Task: estimate the r²SCAN result for RhTeBr (space group #62).
Answer: fraction of the positive contribution to thermal expansion canceled by modes with negative Grüneisen parameters at room temperature (r2SCAN) 1 %, min. directional CLTE (r2SCAN, 300 K) -0.7 ×10⁻⁶ K⁻¹, highest linear thermal expansivity over all directions at room temperature from r2SCAN 40.5 ×10⁻⁶ K⁻¹ and r2SCAN linear CTE along the least expanding axis at room temperature -0.7 ×10⁻⁶ K⁻¹